DFT results

When the gas-phase protolysis NbH3Cp2 + HI → NbH3CpI + CpH is calculated with ωB97X-D3(BJ), the Nb-C distance (reacting bond in the first reactant) is 2.37 Å, the Nb-C Mayer bond order (reacting bond in the first reactant) is 2.02, the Hirshfeld charge on the Nb in the first reactant is 0.41 e, the H-I distance (reacting bond in the second reactant) is 1.61 Å and the H-I Mayer bond order (reacting bond in the second reactant) is 0.99.